Computed values

formula & space group & method & formation energy [eV per atom] \\
\hline
ZrGeSi & Cmcm & r2SCAN & -0.63 \\
Ba$_{3}$Ge$_{2}$C$_{6}$H$_{3}$ & R3m & PBEsol & -0.35 \\
Tl$_{4}$(I$_{2}$)(IO$_{3}$)$_{2}$I$_{2}$ & P$\bar{1}$ & r2SCAN+rVV10 & -0.53 \\
Bi3CdO5I & P21 & r2SCAN+D4 & -1.22 \\